Simulation summary

- CrAuF$_{6}$ (R-3, no. 148), neutral gold-site vacancy (V$_{Au}$), 32-site supercell: DFT-r2SCAN average outward displacement of the defect's nearest neighbors 0.095 Å, max. displacement of host atoms 0.144 Å
- SrCa$_{2}$Ir (Cmcm, no. 63), neutral strontium on the calcium site (Sr$_{Ca}$), 24-site supercell: DFT-r2SCAN average outward displacement of the defect's nearest neighbors 0.040 Å, max. displacement of host atoms 0.057 Å
- ZrTiAu$_{6}$ (C2/m, no. 12), neutral titanium on the gold site (Ti$_{Au}$) (next to 8 Au, 2 Ti and 2 Zr), 32-site supercell: DFT-r2SCAN average outward displacement of the defect's nearest neighbors -0.037 Å, max. displacement of host atoms 0.124 Å
- Sc$_{5}$PtNi$_{4}$ (P4/mmm, no. 123), neutral platinum on the scandium site (Pt$_{Sc}$) (site 2 of 3), 40-site supercell: DFT-r2SCAN average outward displacement of the defect's nearest neighbors 0.020 Å, max. displacement of host atoms 0.304 Å